First-principles data

Compound, System, Method, Remark, Quadrupole coupling C_Q of ¹¹⁵In [MHz], Field-gradient asymmetry η
amorphous InGaZnO4 (cooled at 270 K/ps), "In atom (bonded to 5 O; to 6 O without the defect; 2.29 Å from the defect) at an O vacancy (charge 0; the missing O was bonded to 2 In and 1 Zn; nearest metals Zn at 1.7 Å, In at 1.8 Å, In at 2.3 Å, Ga at 3.2 Å and Ga at 3.2 Å)", DFT (r2SCAN), "such values missed their lab check, which had only other elements; a learned potential made the glass", 198, 0.43